Computed values

Formula; Space group; Functional; Energy difference ΔE with respect to the P1 phase [meV atom⁻¹]
silicon dioxide; P6222; GGA-PBE; -25.17